Calculated properties

cubic Cu3MoTe4 (space group P-43m), neutral tellurium-site vacancy, 32-atom simulation cell by PBEsol → DOS within ~0.4 eV of EF 0.622 states/eV per atom
SSeTi, sulfur-site nitrogen in a sheet, sublattice concentration 1/12 by PBEsol → unit-cell parameter a 3.399 Å, thickness between the outermost atoms 3.045 Å, mean dopant–neighbour distance over the 3 closest atoms 1.907 Å, relative change in area per atom -0.884 %
tetragonal Cl2Cs2F4Se (101) surface (space group I4/m), 5.8 Å thick by HISS+SOC → calculated smallest direct gap 4.466 eV
rhombohedral O12ReSc6 (10-11) surface (space group R-3), 11.7 Å thick by HSE06 → calculated Eg 1.82 eV
CsSe3 (space group P-1) by HSE06 → ΔEf -0.60 eV atom⁻¹
trigonal S6SnZr2 (space group P-3m1), sulfur-site selenium (site 3 of 3), sublattice concentration 1/24 by DD-RSH-CAM → calculated largest gap near EF 1.877 eV, calculated E_gap (HOMO-LUMO) 1.877 eV
cubic AuCu4Rh (space group F-43m), neutral gold-site vacancy, relative to the pure elements, supercell of 24 atoms by r2SCAN → formation energy E_f 2.03 eV
T′-La4Ni3O8 by LDA → DOS within ~0.4 eV of EF 0.441 states/eV per atom
trigonal Ag3Co2Cu (11-20) surface (space group P3m1), 4.0 Å thick by HSE12s (remark: doubtful: the cells may be in different spin or electronic states, so their differences needn't come from the stated change) → workfunction 3.93 eV
orthorhombic InS by PET-MAD-S 1.6 (machine-learned potential) → incompressibility 31 GPa
cubic F3Pb (001) surface (space group Fm-3m), 18.0 Å thick by r2SCAN → IP 8.49 eV
GdInO3 (space group P63cm), Ag substituting for In, 1 in 6 by PBEsol → total spin moment ms of the cell 42 μ_B, maximum site-projected spin moment 6.863 μ_B